Computed values

* α-Al2O3(0001), hydroxylated, 15.3 bridging OH groups/nm², reaction O-AlCl2* + H2O → O-AlCl(OH)* + HCl (co-reactant's ligand exchange; following O-H* + AlCl3 → O-AlCl2* + HCl; the grafted Al is bonded to one O and two OH of the surface), 1.37 nm² slab cell: HSE06-D3(BJ)//r2SCAN+rVV10 (remark: r2SCAN+rVV10 missed its lab check on barriers; a lower path may exist; the products lie above the transition state; the saddle covers only part of the step) barrier height referenced to the adsorbed state 0.33 eV, ETS − E(separated reactants) -0.33 eV, overall energy barrier including desorption (largest rise from any state to a later one) 0.99 eV
* methylated a-SiO2 (SiOCH model) with 2.8 Si-CH3 and 1.4 OH per nm², reaction O-H* + HfCp(OMe)3 → O-Hf(C5H5)(OMe)2* + MeOH (HfCp(OMe)3 = (cyclopentadienyl)trimethoxohafnium), lateral cell area: 1.45 nm²: HSE06-D3(BJ)//r2SCAN+rVV10 (remark: r2SCAN+rVV10 missed its lab check on barriers; one patch of a glass that a learned potential made; the slab may have a lower form) surface reaction barrier starting from the adsorbed state 0.30 eV, energy of the transition state with respect to the separated reactants -0.84 eV
* Ge(001)-(2×1) with all other surface sites capped by H, reaction SiH2Cl2(g) → SiH2Cl* + Cl* (dissociative adsorption; SiH2Cl goes to the Ge atom and Cl to the Si atom) at the two atoms of one dimer (bare Ge and bare Si), 2.56 nm² slab cell: rev-vdW-DF2//r2SCAN+rVV10 (remark: r2SCAN+rVV10 missed its lab check on barriers; a barrierless path may exist) barrier height referenced to the adsorbed state 0.19 eV, ETS − E(separated reactants) -0.16 eV, reverse barrier 1.55 eV, maximum uphill energy along the reaction pathway, from any state to any later one 0.19 eV
* Si(100)-(2×1):H with one H on each dimer atom, etch step (*Ge)(*Si)(*SiH)SiF + HF(g) → (*Si)(*SiH)SiF2 + *GeH (HF breaking the Si-Ge back bond; Ge in place of one of the site's Si neighbours), lateral cell area of 1.18 nm²: HSE06-D3(BJ)//r2SCAN+rVV10 (remark: r2SCAN+rVV10 missed its lab check on barriers) E(TS) − E(adsorbed state) 1.63 eV, ETS − E_separated reactants 1.31 eV, reverse barrier 1.80 eV